The (001) surface of GaTi4Ge2AsO16 (Pmma) was studied in HSE06, as a correction to r²SCAN, where its IP (HSE06) equals 8.86 eV and its HSE06 electron affinity equals 5.90 eV.